Ba3SiSe2S2O (Cm, No. 8) by HSE06 -> calculated band gap 3.68 eV
ordered In0.25Al0.75As0.5Sb0.5 (R3m, No. 160), at 3 GPa by r2SCAN -> lowest optical phonon at the zone centre (negative if imaginary) 40.53 cm⁻¹
Al2CoFe (Fm-3m, No. 225), at 5 GPa by r2SCAN -> lattice constant a 5.616 Å, density 6.327 g/cm³, mean distance to the nearest neighbour 2.432 Å, shortest distance from Fe to its first shell of neighbours 2.432 Å, longest distance from Fe to its first shell of neighbours 2.432 Å, change in volume -2.372 %
AgAuMg2Ba (Fmm2, No. 42) by SCAN+rVV10 -> density of states within about 0.4 eV of the Fermi level 0.490 states/eV per atom
AlTa2B (P63/mmc, No. 194) by PET-OMat-S (machine-learned potential) (remark: without LO-TO splitting) -> highest zone-center phonon 683 cm-1
4H-SiC, +3% biaxial strain in the (10-10) plane, other dimensions held by OFR2 -> calculated smallest direct gap 3.217 eV [observed: unstrained SiC (3C, F-43m): smallest direct gap 5.8 eV (X5v-X1c critical point transition, assigned with band calculation, reflectivity)]
ordered In0.4Ga0.2Al0.4P (I-4m2, No. 119) by PBEsol -> elastic constant C13 59.88 GPa, elastic constant C33 112.9 GPa, elastic constant C44 52.27 GPa, Poisson's ratio (Hill average) 0.279, Vickers hardness (empirical estimate) 6.090 GPa, longitudinal speed of sound in a polycrystal 5.891 km/s
Pd2NiMg (P4/mmm, No. 123) by PET-OMat-S (machine-learned potential) -> shear modulus (Hill average) 36.51 GPa, Young's modulus (Hill average) 100.1 GPa, elastic constant C11 220.2 GPa, elastic constant C12 54.72 GPa, elastic constant C13 124.9 GPa, elastic constant C33 128.1 GPa